First-principles data

compound & functional & remark & result \\
\hline
amorphous Si–Al–O–N (30.1 at.% Si, 8 at.% Al, 41.5 at.% O and 20.4 at.% N) & a learned potential & - & ρ_mass 2.643 g/cm³; number density (ρN) 79.176 atoms/nm³; mean coordination of the cations 4.029 \\
amorphous GeTeS (atomic ratio Ge:Te:S = 31:33:36) & r²SCAN+rVV10 & a learned potential made the glass & harmonic heat capacity at 100 K 0.208 J/g·K; harmonic heat capacity at 150 K 0.253 J/g·K; harmonic heat capacity at 200 K 0.279 J/g·K; harmonic heat capacity at 250 K 0.294 J/g·K; harmonic heat capacity at 300 K 0.303 J/g·K; harmonic heat capacity at 400 K 0.313 J/g·K \\